Simulation summary

r2SCAN+rVV10 gives monoclinic Na2O3Zr (C2/m) a hole mass in the heaviest direction of 6.01 mₑ, a holes' distance to the next band at their edge of 0.11 eV, an electrons' least distance to the next band, among the states near their edge of 0.53 eV and a holes' least distance to the next band, among the states near their edge of 0.00 eV. r²SCAN gives MgZnSn2O6 (R3) a hole mass in the heaviest direction of 3.29 mₑ, a holes' distance to the next band at their edge of 0.22 eV, an electrons' least distance to the next band, among the states near their edge of 4.10 eV, a holes' least distance to the next band, among the states near their edge of 0.06 eV, a distance from the electrons' edge to the other spin's of 0.00 eV and a distance from the holes' edge to the other spin's of 0.00 eV.